Task: estimate the GGA-PBEsol result for SrAlGeH in P3m1 (+1% biaxial strain in the (0001) plane).
Answer: harmonic mean of the directional hole effective masses 0.609 m₀, arithmetic mean of the Voigt and Reuss shear moduli 41.09 GPa, VRH-averaged elastic modulus E 96.15 GPa, c11 135.5 GPa and c12 32.91 GPa

Q: What does PBEsol+SOC give for rock-salt BaSe in Fm-3m (under uniaxial strain of -1.5% in the [110] direction, other dimensions fixed)?
A: The harmonic mean of the directional hole effective masses is 0.396 m₀.

Task: estimate the GGA-PBEsol result for rock-salt BaTe in Fm-3m (under biaxial strain of -1% in the (110) plane).
Answer: harmonic mean of the directional hole effective masses 0.359 m₀, arithmetic mean of the Voigt and Reuss shear moduli 18.22 GPa, VRH-averaged elastic modulus E 46.38 GPa, strain energy per atom 1.722 meV per atom and average in-plane normal stress (+ tensile, − compressive) -0.623 GPa

Task: estimate the GGA-PBE result for B3Sb2As in Imm2.
Answer: harmonic mean of the directional hole effective masses 0.223 m₀

Task: estimate the revPBE+D3(BJ) result for sphalerite-type CdTe ([111] axis strained uniaxially by -1%).
Answer: harmonic mean of the directional hole effective masses 0.175 m₀
When unstrained CdTe (zincblende, F-43m) is measured, the hole mass is 0.66 m_e.

Q: What does GGA-PBEsol give for hexagonal Na3Sb (under biaxial strain of -2% in the (0001) plane)?
A: The harmonic mean of the directional hole effective masses is 0.201 m₀, the strain energy per atom is 5.899 meV per atom and the average in-plane normal stress (+ tensile, − compressive) is -1.305 GPa.

Task: estimate the r²SCAN result for ordered AlP0.5As0.5 in P3m1 (under biaxial strain of -1.2% in the (11-20) plane).
Answer: harmonic mean of the directional hole effective masses 0.370 m₀, strain energy per atom 3.365 meV per atom and average in-plane normal stress (+ tensile, − compressive) -2.066 GPa

Q: What does AM05 give for tetragonal S2Si (using the GeS2 cell parameters)?
A: The harmonic mean of the directional hole effective masses is 1.219 m₀.

Q: What does GGA-PBEsol give for CdCl4Tl2 in I4/mmm?
A: The harmonic mean of the directional hole effective masses is 0.685 m₀.

Q: What does GGA-PBE give for CaF2 in Fm-3m?
A: The harmonic mean of the directional hole effective masses is 1.960 m₀.

Task: estimate the GGA-PBEsol result for ordered In0.5Al0.5N in Pmc21.
Answer: harmonic mean of the directional hole effective masses 0.484 m₀

Task: estimate the GGA-PBE result for ScAlN2 in P3m1 (remark: doubtful).
Answer: harmonic mean of the directional hole effective masses 4.704 m₀